## Tl2ZnSiTe4 (I-42m), (100) surface, 4.2 Å film
r²SCAN+SOC results
remark: doubtful: it includes the strain energy of another functional's geometry
surface energy per unit area: 0.2 J/m^2

## CsHg2InSe4 (I222), (100) surface, 13.7 Å film
r²SCAN+D3(BJ)-ATM+SOC results
remark: doubtful: it includes the strain energy of another functional's geometry
surface energy per unit area: 0.4 J/m^2